1. LiSc(CN2)2 (P2/m): r2SCAN+D4 atomic volume 11.2 Å³ per atom
2. BaPtP (P-6m2): r2SCAN, from the Fermi surface direction-averaged plasma frequency 4.68 eV
3. Li2TeCl6 (P-31m): r2SCAN+rVV10 volumetric mass density 2.97 g/cm3, E_hull (compound itself excluded from the hull) 48 meV atom⁻¹, cohesive energy (E_coh) 2.86 eV/atom
4. LuGe2Si (Cmcm): r2SCAN+rVV10 net spin moment 0.00 μB per atom
5. Na2PdCl4 (P4/m): GGA-PBEsol formation enthalpy -1.28 eV/atom
6. ScAl2Te4 (R-3m): GGA-PBEsol net spin moment 0.00 μB per atom
7. ScSn3 (Cmcm): GGA-PBEsol theoretical bandgap energy 0.00 eV
8. Tl2CdSnSe4 (I-42m): r²SCAN clamped-ion dielectric permittivity ε(∞) 8.49
9. Hf3GeO8 (I-42m): r2SCAN, harmonic frequency of the lowest-lying optic mode at the Brillouin-zone centre (r²SCAN, imaginary taken as negative) 89 cm-1, max. phonon frequency at q = 0 (r2SCAN, without NAC) 771 cm-1, DFT (r2SCAN) frequency of the lowest-lying period-doubling lattice mode (imaginary taken as negative) 27 cm-1, largest imaginary phonon frequency (r2SCAN, given as negative, 0 if none) 0 cm-1, phonon cutoff frequency from r2SCAN 805 cm-1, first moment of the normalized r2SCAN phonon density of states 387 cm-1
10. Li2Ti2CO2 (R-3m): PBEsol, harmonic lowest zone-centre optic phonon wavenumber calculated with PBEsol (negative when imaginary) 236 cm-1, highest Γ-point phonon frequency without LO-TO splitting (PBEsol) 700 cm-1, lowest phonon frequency at cell-doubling q-points (PBEsol, negative if imaginary) 88 cm-1, most negative imaginary-mode wavenumber calculated with the PBEsol functional (0 if none) 0 cm-1, PBEsol highest phonon frequency ω_max 702 cm-1, average phonon wavenumber in GGA-PBEsol 428 cm-1
11. La2IrAs (R-3m): r2SCAN+rVV10 volumetric mass density 8.26 g/cm3, E_hull (compound itself excluded from the hull) 155 meV atom⁻¹, cohesive energy (E_coh) 5.91 eV/atom, electronic DOS g(EF) 0.01 per eV per atom
12. YAgS2 (Pnma): r2SCAN with independent particles and HSE06's gap ε∞ (IPA) 6.05, Abbe no. 12.6, polarization anisotropy of the absorption onset 0.34 eV, theoretical maximum solar cell efficiency for a film 500 nm thick 2.3 %, α(589 nm) 0.00 per μm
13. Li3NiMnO5 (C2/m): r2SCAN+U maximum on-site magnetic moment 2.61 Bohr magnetons, magnetisation μ0M 0.00 T, energy of the lowest non-ferromagnetic order relative to the ferromagnetic state -15 meV per magnetic atom
14. CsN3 (I4/mcm), temperature: 300: PET-OMAD, anharmonic (SCPH), static frequency at 300 K (on a structure that the potential relaxed and DFT didn't) static SCPH frequency of the lowest zone-center optical mode at 300 K using an MLIP 46 cm-1
15. CaZnBeN2 (P3m1): r²SCAN hole effective mass in the heaviest direction 1.68 m₀, VB1–VB2 splitting at the VBM 0.00 eV, smallest direct gap between the first and second conduction bands near the band edge 1.75 eV, minimum energy spacing between the highest and second-highest valence bands near the band edge 0.00 eV, energy of the lowest opposite-spin conduction state above the conduction band minimum 0.00 eV, depth of the highest opposite-spin valence state below the valence band maximum 0.00 eV
16. Cs3TlF4 (Pm-3m): HSE atomic volume 26.7 Å³ per atom
17. CsW4S8 (P-6m2): r2SCAN+rVV10 largest principal value of ωp 2.20 eV, maximum-to-median ratio of the three principal plasma frequencies 1.0
18. defect chalcopyrite HgAl2S4: HSE theoretical smallest direct band-gap energy Eg,dir 3.23 eV, bandgap calculated with spin–orbit coupling (SOC) 3.14 eV, volumetric mass density 3.97 g/cm3, E_hull (compound itself excluded from the hull) -33 meV atom⁻¹ [measured: density = 4.11 g/cm³ (tetragonal, chalcopyrite type, X-ray density)]
19. LaGeB (I41md): r²SCAN atomic volume 18.7 Å³ per atom
20. TaO2 (I4_1/amd): r²SCAN intermediate-to-maximum principal plasma frequency ratio 1, mean imaginary relative permittivity ε″ due to interband transitions in the 800–2500 nm range 0.9, average 700–1350 nm optical absorption per particle volume for a small spherical nanoparticle in water 1.7 μm² per μm³, average 400–700 nm optical absorption per particle volume for a small spherical nanoparticle in water 49.2 μm² per μm³
21. NaHf3P4 (R-3m): GGA-PBEsol e-ph-limited resistivity at 300 K, minimised over current direction 44.33 μΩ-cm, ratio of the largest to the smallest principal resistivity 3.89, electron-phonon resistivity at 77 K in the Ziman approximation 9.50 μΩ-cm, temperature coefficient of the phonon-limited resistivity at 300 K 0.37 % per K, electron momentum relaxation time at 300 K (Drude model) 9.8 fs, unscreened plasma energy ħω_p calculated with the PBEsol functional 2.91 eV
22. NiAs-type MnSe: r²SCAN electron DOS mass 3.13 m₀, m*e along the lightest axis 0.65 m₀, m*e along the heaviest axis 4.16 m₀, energy separation to the next conduction band at the CBM 1.37 eV, density of states effective mass of holes mdh 0.78 m₀, hole effective mass in the lightest direction 0.32 m₀
23. CaIn2O4 (Cm): HSE theoretical bandgap energy 2.85 eV [measured: CaIn2O4 (Pnma): band gap = 3.2 eV (powder, approximate, RuO2-loaded photocatalyst)]
24. Li2PdAs2 (I41/amd): r²SCAN relative width of the superconducting gap distribution on the Fermi surface (r2SCAN functional) 68 %, ξ0 (clean limit, r2SCAN) 268 nm, clean-limit London penetration depth (r2SCAN) 68 nm, twice the first moment of the Eliashberg function α²F(ω) in r2SCAN 150 meV², ω_log (r2SCAN) 10.7 meV
25. Tl2Cr2O7 (C2/c): G0W0@r2SCAN (with r2SCAN's spin-orbit coupling added) smallest direct bandgap in single-shot GW (G₀W₀) with spin–orbit effects 3.65 eV, theoretical minimum direct gap minus fundamental gap from G0W0 with spin-orbit coupling 0.01 eV
26. Na2ZnAlH2 (R3m): r²SCAN formation enthalpy -0.09 eV/atom
27. KSnTaS5 (P1): r2SCAN+rVV10 formation enthalpy -0.96 eV/atom
28. BeO (F-43m): r²SCAN volumetric mass density 3.04 g/cm3, E_hull (compound itself excluded from the hull) 7 meV atom⁻¹, cohesive energy (E_coh) 6.29 eV/atom [measured: BeO (P63mc): cohesive energy = 1183.1 kJ/mol, or 6.131 eV per atom (298 K, standard enthalpy of atomisation); BeO (alpha, P63mc): density = 3.03 g/cm³ (300 K)]
29. CaGeO3 perovskite (Pnma): r²SCAN effective mass of electrons 0.51 m₀
30. HfAu (P4/nmm): r²SCAN formation enthalpy -0.58 eV/atom
31. CaHF (P4_2/mmc): r2SCAN+rVV10 volumetric mass density 2.53 g/cm3, E_hull (compound itself excluded from the hull) 21 meV atom⁻¹, cohesive energy (E_coh) 4.28 eV/atom
32. ordered In0.5Ga0.5I (Amm2): r2SCAN+rVV10 net spin moment 0.00 μB per atom